{"formula": "NaBiZr2O6", "sg": "R3, #146", "case": "(10-10) biaxial strain, ε = +1%", "xc": "PBEsol", "static relative permittivity": 34.6}
{"formula": "HfO2", "sg": "P42/nmc, #137", "measured": "HfO2 (phase not stated): static permittivity = 25 (bulk value)", "xc": "PBEsol", "remark": "doubtful", "static relative permittivity": 61.0}
{"formula": "Sc4InN5", "sg": "C2/m, #12", "xc": "PBEsol", "static relative permittivity": 46.0}
{"formula": "Sc2O3", "sg": "R-3c, #167", "case": "uniaxial strain ε = -2% along [0001]", "measured": "unstrained Sc2O3 (phase not stated): static permittivity = 14 (single crystal, 298 K, 50 Hz to 50 kHz)", "xc": "PBEsol", "static relative permittivity": 19.9}
{"formula": "ScInGa2O6", "sg": "P3m1, #156", "xc": "PBEsol", "static relative permittivity": 20.6}
{"formula": "AlGa2P3", "sg": "I-4m2", "case": "+3% biaxial strain in the (001) plane", "xc": "PBEsol", "remark": "doubtful", "static relative permittivity": 12.5}
{"formula": "BiTeCl", "sg": "P63mc, #186", "case": "under biaxial strain of +1.6% in the (0001) plane, other dimensions fixed", "xc": "PBE+D3(BJ)", "remark": "doubtful", "static relative permittivity": 25.1}
{"formula": "BaCl2", "sg": "Pnma", "measured": "static permittivity = 9.81 (298 K)", "xc": "PBEsol", "static relative permittivity": 10.4}
{"formula": "vacancy-ordered double perovskite Cs2TeCl6", "case": "uniaxial strain ε = -1.5% along [110]", "xc": "PBEsol", "static relative permittivity": 7.5}
{"formula": "wurtzite ZnS", "case": "(0001) biaxial strain, ε = +1.2%", "measured": "unstrained ZnS (cubic, F-43m): static permittivity = 8.32", "xc": "PBE", "static relative permittivity": 9.5}
{"formula": "matlockite (PbFCl)", "sg": "P4/nmm", "xc": "PBE", "static relative permittivity": 63.1}
{"formula": "MgF2", "sg": "P3121, #152", "measured": "MgF2 (P42/mnm): static permittivity = 5.1 (ceramic, hot-pressed)", "xc": "PBEsol", "static relative permittivity": 3.0}
{"formula": "Sc4InAlN6", "sg": "C2/m, #12", "case": "uniaxial strain ε = +1% along [001]", "xc": "r²SCAN", "static relative permittivity": 44.9}
{"formula": "Sn2S3Se", "sg": "Cm, #8", "case": "(100) biaxial strain, ε = +1.5%", "xc": "PBE+D3(BJ)", "remark": "doubtful", "static relative permittivity": 17.8}
{"formula": "chalcopyrite MgSiAs2", "sg": "I-42d", "xc": "PBEsol", "remark": "doubtful", "static relative permittivity": 12.5}
{"formula": "MgZnO2", "sg": "Pmc21, #26", "case": "uniaxial strain ε = +2% along [100]", "xc": "PBEsol", "static relative permittivity": 7.7}
{"formula": "4H-SiC", "sg": "P63mc", "case": "started as P63mc", "measured": "static permittivity = 10 (4H)", "xc": "PBE", "static relative permittivity": 10.5}
{"formula": "Mg2LaSbO6", "sg": "R-3, #148", "xc": "PBEsol", "static relative permittivity": 15.5}
{"formula": "Al3P2As", "sg": "Imm2, #44", "case": "(001) biaxial strain, ε = +2.4%", "xc": "LDA", "static relative permittivity": 11.0}
{"formula": "InAlO3", "sg": "R32", "xc": "PBE", "static relative permittivity": 14.0}
{"formula": "SiO2", "sg": "P6222", "case": "+2.4% biaxial strain in the (0001) plane, other dimensions held", "measured": "unstrained SiO2 (amorphous, silica glass): static permittivity = 3.8 (298 K)", "xc": "PBE", "static relative permittivity": 4.5}
{"formula": "rhombohedral SbI3", "sg": "R-3, #148", "case": "under biaxial strain of +1% in the (0001) plane, other dimensions fixed", "measured": "unstrained SbI3 (R-3): static permittivity = 9.1 (at 375 MHz)", "xc": "PBE+D3(BJ)", "static relative permittivity": 16.3}
{"formula": "HfSn2TiO8", "sg": "C2/m", "xc": "PBEsol", "static relative permittivity": 28.1}
{"formula": "HfZrO4", "sg": "P-4m2, #115", "measured": "Hf0.5Zr0.5O2 (alloy): static permittivity = 61 (10 nm film, 1 kHz, zero bias, oxygen-deficient (0.1 s ozone dose), mixed orthorhombic/tetragonal, small-signal capacitance)", "xc": "PBEsol", "static relative permittivity": 55.3}
{"formula": "SnSiC2", "sg": "R3m, #160", "xc": "PBEsol", "static relative permittivity": 12.1}
{"formula": "GaN", "case": "in the AlN lattice", "measured": "unstrained GaN (P63mc): static permittivity = 9 (300 K)", "xc": "PBE", "static relative permittivity": 9.4}
{"formula": "Sr2HfSnO6", "sg": "Fm-3m, #225", "xc": "r2SCAN+D3(BJ)-ATM", "static relative permittivity": 55.7}
{"formula": "2H-ZnSe", "measured": "ZnSe (cubic, F-43m): static permittivity = 9.1 (300 K)", "xc": "PBEsol", "remark": "doubtful", "static relative permittivity": 10.0}
{"formula": "In3Ga2AlP6", "sg": "C222", "xc": "PBEsol", "remark": "doubtful", "static relative permittivity": 13.1}
{"formula": "BaFI", "sg": "P4/nmm, #129", "case": "in the BaFBr lattice", "xc": "PBEsol", "static relative permittivity": 8.0}
{"formula": "CsCl-type RbCl", "case": "(110) biaxial strain, ε = -2.4%", "measured": "unstrained RbCl (NaCl type, Fm-3m): static permittivity = 5", "xc": "PBEsol", "static relative permittivity": 7.2}
{"formula": "ThTi2O6", "sg": "C2/c, #15", "xc": "r²SCAN", "static relative permittivity": 34.0}